r2SCAN+D3(BJ) gives C11H7N (P21) (at 1.5 GPa) a theoretical band gap Eg of 2.59 eV. HSEsol predicts that GeTiO3 (P4mm) has a theoretical band gap Eg of 2.77 eV. PBEsol0 predicts that InAl3P3Sb (Pmm2) has a theoretical band gap Eg of 2.09 eV. SOGGA gives SrCa5Ir2O12 (P1) a theoretical band gap Eg of 0.17 eV.